DFT results

formula, symmetry, system, method, remark, result
SnS-type monolayer PbGeS2 with Ge and S in the upper half and Pb and S in the lower half, -, relaxed from a polar initial structure, DFT-LDA, not checked against measurements, VBM relative to the vacuum level above -5.244 eV; CB edge position vs. top vacuum level -4.029 eV
monoclinic (P21/c) ZrO2 with Ca on 6.25% of the cation sites and Ta on 12.5% of the cation sites, -, "stress-free, one quasi-random Zr26Ta4Ca2O64 cell", r2SCAN+rVV10, -, average transverse effective charge Z*T of Ta 6.20 e; average transverse effective charge Z*T of Zr 5.32 e; average transverse effective charge Z*T of Ca 2.56 e; average transverse effective charge Z*T of O -2.63 e
α-quartz SiO2, "P3_221, No. 154", "complex of a nitrogen atom occupying an oxygen lattice site and a hafnium atom occupying a silicon lattice site, charge +1, spin 1, about C1 symmetry, nucleus: O with 1 Si at 1.61 Å and 1 Hf at 1.91 Å, 2.78 Å from the atom with the most spin", r2SCAN on HSE06 geometries, in a test radical the isotropic part was over 25% off the all-electron value, isotropic hyperfine parameter a for ¹⁷O -5.85 MHz; ¹⁷O anisotropic hfi parameter (A∥ − a)/2 -2.22 MHz
low-density amorphous InGaZnO4 (4.75 g/cm³), -, "Ga atom (bonded to 4 O; to 5 O without the defect; 2.52 Å from the defect) at an O vacancy (charge +2; the missing O was bonded to 2 Ga and 2 Zn; nearest metals Ga at 1.7 Å, Zn at 2.1 Å, Ga at 2.5 Å, Zn at 2.7 Å and Ga at 3.1 Å)", LAK on r2SCAN geometries, such values missed their lab check; a learned potential made the glass; includes a lasting rearrangement of the glass, ⁷¹Ga C_Q -8.3 MHz
non-crystalline In-Ga oxide of metal composition In:Ga = 1:1, -, "O atom (bonded to 1 In and 2 Ga; to 1 In and 3 Ga without the defect; 3.74 Å from the defect) at interstitial H (charge -1; as a hydroxyl; nearest metals In at 2.5 Å, In at 2.5 Å, In at 2.6 Å, In at 2.8 Å and Ga at 3.0 Å)", LAK on r2SCAN geometries, "such values missed their lab check; a learned potential made the glass; metals trap two of the electrons, and in HSE06 such forms are almost never as stable as charge +1; includes a lasting rearrangement of the glass", ¹⁷O C_Q 5.18 MHz
amorphous In-Zn oxide (In:Zn = 2:1), -, "O atom (bonded to 2 In and 2 Zn; 3.78 Å from the defect) at interstitial H (charge +1; as a hydroxyl; nearest metals In at 2.6 Å, In at 2.6 Å, In at 2.7 Å, Zn at 2.8 Å and Zn at 2.9 Å)", HSE06 on r2SCAN geometries, such values missed their lab check; a learned potential made the glass, ¹⁷O C_Q 3.13 MHz
Ge dangling bond back-bonded to three O atoms near the GeO2/Ge(110) interface, -, "2.0 Å into the amorphous GeO2 from interface 2, total charge 0, reaction: Ge• + H2 → Ge-H + H", r2SCAN meta-GGA, one path at one site in one model; an end point may not be fully relaxed; the end is hardly a minimum; not checked against measurements, final-state energy relative to the isolated neutral dangling bond and gas-phase H2 1.16 eV
amorphous oxide with a metal composition of In:Ga:Zn = 5:1:3, -, "Zn atom (bonded to 4 O; 2.76 Å from the defect) at an O vacancy (charge +2; the missing O was bonded to 2 In and 2 Zn; nearest metals In at 2.1 Å, Zn at 2.2 Å, In at 2.6 Å, Zn at 2.8 Å and In at 3.4 Å)", LAK on r2SCAN geometries, "such values missed their lab check; a learned potential made the glass; the sign means little, as η is near 1", zinc-67 quadrupolar coupling C_Q 17.7 MHz
bare (-111) surface of monoclinic HfO2, -, "N atom (in C8H24N4Ta; bonded to 2 C and Ta; N-C 1.45 to 1.46 Å, N-Ta 2.02 Å) of the adsorbed product of the step Ta(NMe2)5 → Ta(NMe2)4* + NMe2*, areal coverage of 0.76 per square nanometer", r2SCAN on r2SCAN+rVV10 geometries, the product may have lower forms, N Bader charge (ground state) -1.25 e; q_Bader(N) with the core hole (hole charge included) -1.19 e; Bader electrons gained by the adsorbate upon core-hole creation (overestimates the charge transfer) 0.24
pristine NiSi(010) in the Pnma setting with b as the smallest lattice parameter, -, "Cl atom (in Cl4W; bonded to W) of reacted WCl5 (split into Cl4W (on Ni and Si) and Cl (on Si)), areal coverage of 0.89 per square nanometer", RPBE ΔSCF on r2SCAN+rVV10 geometries, "its lab check passed, but had no case like this; the thin slab distorts; the surface is metastable, as it has a lower form; other products may be lower; a charge-transfer final state, so the main line may lie higher", "binding energy of the Cl 2p3/2 photoemission line (zero at the Fermi level, calibrated using one measured line) 198.42 eV"
Cu, Fm-3m, "adsorbed atomic I on the (100) surface, unreconstructed, with the step along [011], on the vicinal (9 -1 1) surface with terraces 11.4 Å wide, one I per 7.6 Å of step, with I in the terrace's middle, bonded to 2 Cu of the terrace", DFT (PBEsol), -, perpendicular distance d⊥ above the bulk-terminated terrace 2.21 Å; nearest I–Cu separation 2.55 Å
cubic HfC, "Fm-3m, No. 225", diffusion of interstitial boron, RPBE + harmonic transition-state theory on rescaled r2SCAN geometries and vibrations, "not checked against measurements; most of the impurity would be trapped at vacancies, so a measured diffusivity would be lower", "log10 of the diffusion coefficient in m²/s at 100 °C -15.4; log10 of the diffusion coefficient in m²/s at 400 °C -11.6; log10 of the diffusion coefficient in m²/s at 800 °C -9.9; effective activation energy of diffusivity, −kB d(ln D)/d(1/T), at 400 °C 0.63 eV; log₁₀ of the diffusivity prefactor in m²/s at 400 °C -6.9"